First-principles data

| Compound | Case | Method | Remark | Quadrupole coupling C_Q of ⁷¹Ga [MHz] | Field-gradient asymmetry η |
|---|---|---|---|---|---|
| amorphous-phase InGaZnO<sub>4</sub> | Ga atom (bonded to 6 O; to 5 O without the defect; 2.60 Å from the defect) at interstitial H (charge -1; as a hydroxyl; nearest metals Zn at 2.2 Å, Ga at 2.2 Å, Ga at 2.6 Å, Zn at 2.8 Å and In at 3.1 Å) | r²SCAN | such values missed their lab check; a learned potential made the glass; metals trap two of the electrons, and in HSE06 such forms are almost never as stable as charge +1; includes a lasting rearrangement of the glass; the sign means little, as η is near 1 | -13.6 | 1 |